crystal & space group & system & method & remark & result \\
\hline
monoclinic hafnia & - & Ru interstitial defect, charge +2, spin 1, about Ci symmetry, nucleus: O with 1 Ru at 2.00 Å and 3 Hf at 2.12 to 2.22 Å, 2.0 Å from the atom with the most spin, mean of 2 alike & HSE06 hybrid DFT & the ground state is unsure & principal ¹⁷O hyperfine value (smallest in size) -2.25 MHz; principal ¹⁷O hyperfine value (middle in size) 2.53 MHz; principal ¹⁷O hyperfine value (largest in size) -7.97 MHz; core-polarization part of the isotropic ¹⁷O hyperfine coupling 2.47 MHz \\
gas-phase electron-impact dissociative ionization SiH3(OH) + e⁻ → OH⁺ + SiH3 + 2e⁻ & - & - & B2GP-PLYP-D3(BJ)//ωB97X-D3(BJ) & not checked against measurements & thermochemical threshold energy at 0 K 18.13 eV \\
H2 on an otherwise clean Cu(111) surface & - & molecular adsorption, coverage 1.14 nm⁻² & r2SCAN+rVV10 & at best metastable, as a reacted form is lower in r2SCAN+rVV10 & deformation energy of the surface 0.00 eV; deformation energy of the adsorbate 0.00 eV; interaction energy of the deformed adsorbate and surface -0.04 eV; nonlocal dispersion term of the adsorption energy -0.04 eV; zero-point energy change on adsorption 0.02 eV; highest harmonic wavenumber of the adsorbate 4345 cm-1 \\
amorphous InGaZnO4 of low density (5.24 g/cm³) & - & O atom (bonded to 1 Ga and 2 Zn at 1.84 to 1.92 Å), defect-free, quenched sample 4 & r2SCAN meta-GGA & such values missed their lab check; a learned potential made the glass & quadrupole coupling C_Q of ¹⁷O 5.35 MHz; field-gradient asymmetry η 0.23 \\
reaction 32 Mo(s) + Mo(acac)3(g) → 15 Mo2C(s) + 3 MoO2(s) + 21/2 H2(g) & - & acac: acetylacetonate & optB88-vdW//rev-vdW-DF2 & this method missed its lab check, putting depositions too far uphill & electronic reaction energy -12.51 eV; reaction free energy with each gas at 1 bar (200 °C) -19.76 eV; reaction free energy with each gas at 1 bar (300 °C) -20.69 eV; reaction free energy with each gas at 1 bar (400 °C) -21.67 eV \\
amorphous oxide of In and Zn in the atomic ratio 2:1 & - & O atom (bonded to 1 In and 3 Zn; to 2 In and 3 Zn without the defect; 3.25 Å from the defect) at an O vacancy (charge +2; the missing O was bonded to 1 In and 3 Zn; nearest metals Zn at 2.0 Å, Zn at 2.0 Å, Zn at 2.3 Å, In at 2.7 Å and In at 3.3 Å) & HSE06 on r2SCAN geometries & such values missed their lab check; a learned potential made the glass & quadrupole coupling C_Q of ¹⁷O -0.94 MHz \\
Mo(111) with one Mo atom 2.5 Å below the surface replaced by W & - & - & RPBE on rescaled rev-vdW-DF2 geometries & the same calculation in rev-vdW-DF2 missed its lab check on pure metals & substitution energy (W taken from solid W, Mo returned to solid Mo) 0.03 eV; segregation energy (from the like site 5.2 Å deep, negative if this site is favored) 0.01 eV \\
ruthenium monosilicide & Pm-3m & Si vacancy & r2SCAN meta-GGA & this method missed its lab check on diffusion in compounds & effective formation energy (stoichiometric crystal at 300 °C) 0.46 eV \\